First-principles data

When a Ga atom (bonded to 4 O; 3.39 Å from the defect) at an O vacancy holding one H (charge -1; as H on metal; the missing O was bonded to 3 In and 1 Ga; nearest metals Ga at 1.6 Å, In at 2.2 Å, In at 2.4 Å, In at 2.5 Å and Ga at 3.4 Å) in a-In–Ga–Zn–O with cation ratio In:Ga:Zn = 2:1:2 is calculated with HSE06 on r2SCAN geometries (remark: such values missed their lab check; a learned potential made the glass; the structure isn't a minimum in HSE06; it may ionize in a larger cell; metals trap two of the electrons, and in HSE06 such forms are almost never as stable as charge +1; the sign means little, as η is near 1), the NQCC C_Q for Ga-71 is -17.5 MHz. When gaseous Fe(iPr-amd)3 (iPr-amd: N,N'-diisopropylacetamidinato) is calculated with PBE0-D3(BJ) (remark: a ground state's spin is unsure), the min. d(Fe-N) (central atom–ligand) is 2.088 Å, the maximum Fe-N distance between the central atom and its ligands is 2.132 Å, the partial charge on the central Fe from IAO population analysis is 1.71 e and the QTAIM charge on the central Fe is 1.80 e. We ran HSE06-D3(BJ)//r2SCAN+rVV10 on the etch step (*O)SiF3 + HF(g) + HF(g) → *OH + HF(g) + SiF4(g) (HF breaking the last Si-O back bond, with a second HF as the proton's relay; once the site has reacted with 1 HF) on amorphous SiO<sub>2</sub> with a surface F coverage of 4.1 nm⁻² (surface Si with pre-reaction bonds to F of 1.56, 1.57 and 1.57 Å and to O of 1.61 Å, of which the 1.61 Å one breaks, lateral cell area 1.45 nm²) (remark: one edge is a state of the slab's back; one patch of a glass that a learned potential made; one site of one small amorphous model; the surface is metastable, as it has a lower form) and found that its computed energy gap E<sub>g</sub> of the thin slab with its surface states prior to the reaction is 7.62 eV, its slab valence band maximum (VBM) including surface states, relative to vacuum, before reaction is -9.85 eV, its E<sub>LUMO</sub> − E<sub>vac</sub> of the slab before reaction is -2.23 eV, its computed thin-slab band gap including surface states at the transition state is 7.57 eV, its computed gap between the highest occupied and lowest unoccupied levels of the thin slab, surface states included, after the step and loss of any gaseous product is 7.54 eV and its top of the slab's occupied states relative to vacuum at the end of the step, with any evolved gas removed is -9.31 eV. When a free-standing (001) film of 2 cation layers cut from polar orthorhombic (Pca21) HfO2 (polar axis c, with 2 H2O taken up on each face per 26 Å² cell, faces named by its polarization as cut) is calculated with r2SCAN+rVV10 (remark: not checked against measurements; the film left that phase as it relaxed, and what it became depends on the search), the vertical distance from cation layer 1 to cation layer 2, counted from the surface with positive bound charge is 2.718 Å. We ran r2SCAN on an O atom (bonded to 1 Ga and 3 Zn; to 1 In, 1 Ga and 2 Zn without the defect; 2.13 Å from the defect) at interstitial H (charge -1; as a hydroxyl; nearest metals Zn at 2.3 Å, Zn at 2.5 Å, In at 2.6 Å, In at 2.6 Å and Ga at 3.0 Å) in amorphous InGaZnO<sub>4</sub> generated with a cooling rate of 3 K/ps (remark: not checked against measurements; a learned potential made the glass; it may ionize in a larger cell; metals trap two of the electrons, and in HSE06 such forms are almost never as stable as charge +1; without the cell's charged background, about 0.2 eV higher per unit of positive charge; with the core hole its sign may differ) and found that its initial-state O 1s core-level shift (CLS) from the mean O binding energy in the defect-free film is -0.06 eV and its initial-state ΔBE(O 1s) vs. the same atom without the defect is -0.45 eV. We ran DD-PBE0 on H interstitial in amorphous In-Ga-Zn-O (In:Ga:Zn = 4:1:1) (number of atoms: 174, sample index: 7, Fermi level: CBM, reference: ½H<sub>2</sub>) (remark: a learned potential made the glass; not checked against measurements; includes a lasting rearrangement of the glass) and found that its most-stable-site formation energy (charge -1, OH plus two adjacent trapped electrons) is 0.02 eV. When a Ga atom (bonded to 3 Cl, and to Si of the surface) of intact adsorbed GaCl3 on clean (100) surface of silicon with p(2×2) ordering of buckled dimers (coverage = 0.85/nm2) is calculated with HSE06 ΔSCF on r2SCAN+rVV10 geometries (remark: its lab check passed, but had no case like this; partly dissociated, with a bond stretched by over 18%; its calibration, in a metal, may not carry over; at best metastable, as a reacted form is lower; less sure, as electrons probably drifted into a level that the hole pulls down), the gallium 2p3/2 ionisation energy referred to the adsorbate-free surface's vacuum level after calibration against a single measured line is 1123.55 eV. When *HI → *H + *I on Ru(0001), I precoverage 5.9 atoms/nm² (lateral cell area: 1.02 nm²) is calculated with r2SCAN+rVV10//rev-vdW-DF2 (remark: the same calculation in rev-vdW-DF2 missed its lab check on clean surfaces' barriers; any barrier to entering the layer is left out; the saddle is mainly another motion than the bond's breaking), the TS energy vs. gas-phase reactant is -0.70 eV.